First-principles data

compound; method; remark; oxygen interstitial migration energy in the [001] direction [eV]; oxygen interstitial migration energy in the [1-20] direction [eV]
O diffusion along the Σ5 (210)[001] symmetric tilt grain boundary in bcc Nb; RPBE; the same calculation in r2SCAN missed its lab check; 0.95; 1.41